Calculated properties

Compound  Case  Method  Remark  Result
non-crystalline HfO2 with an areal fluorine density of 6.7 atoms nm⁻²  reaction [C6H7N]* + HfCl4 → [C6H7N]·HfCl4 at a full inhibitor layer of aniline (bound by aniline → aniline*; 3.3 per nm²), less one molecule per cell,, 10 Pa gas pressure, 1.19 nm² cell  transition-state theory on rev-vdW-DF2//r²SCAN+rVV10  not checked against measurements; one patch of a glass that a learned potential made; the slab has a lower form; with estimated vibrations  log k (base 10, k in s⁻¹) for the surface reaction from the adsorbed state at 250 °C 3.7
W(110), with half a layer of O in threefold hollows (2×1)  inhibitor layer of aniline (bound by aniline → C6H6N* + ½ H2), 1.70 nm² cell  rev-vdW-DF2//r²SCAN+rVV10  r2SCAN+rVV10 missed its lab check on layers' densities and losses  full-layer coverage, until sites run out or further molecules gain over 0.6 eV less than the first 3.5 molecules per nm²
bare TiN(100)  (ethylcyclopentadienyl)(pyrrolyl)ruthenium adsorbed on a full inhibitor layer of acetic acid (bound by AcOH → C2H3O2* + ½ H2; 5.6 per nm²), less one molecule per cell,, 1.78 nm² cell  transition-state theory on optB88-vdW//r²SCAN+rVV10  not checked against measurements; its electronic state is in doubt; with estimated vibrations  molecular desorption activation energy from the local Arrhenius slope at 250 °C 1.52 eV; log10 of the first-order rate constant for molecular desorption in s⁻¹ at 150 °C -0.2; log10 of the first-order rate constant for molecular desorption in s⁻¹ at 250 °C 3.3; log10 of the first-order rate constant for molecular desorption in s⁻¹ at 350 °C 5.6
methylated amorphous SiO2 (a model of SiOCH), with 2.8 Si-CH3 and 1.4 OH per nm²  reaction C4H11O3Si* + H2 → Si(nBu)(OH)3 + H* at a full inhibitor layer of butyltrihydroxysilane (bound by Si(nBu)(OH)3 → SiC4H11O3* + H*; 2.8 per nm²), 1.45 nm² cell, gas at 10 Pa  transition-state theory on r²SCAN+rVV10  this method missed its lab check on layers' densities and losses; one patch of a glass that a learned potential made; the slab may have a lower form  Arrhenius activation energy at 250 °C, relative to the adsorbed state 2.58 eV; log10 of the pre-exponential factor for the reaction from the adsorbed state in s⁻¹ at 250 °C 10.0; log k (base 10, k in s⁻¹) for the surface reaction from the adsorbed state at 250 °C -14.9; base-10 logarithm of the reverse rate coefficient in s⁻¹ at 250 °C 2.0; E_a,des of the gaseous product at 250 °C (Arrhenius) 0.88 eV; log10 A (s⁻¹) for desorption of the gaseous product at 250 °C 18.6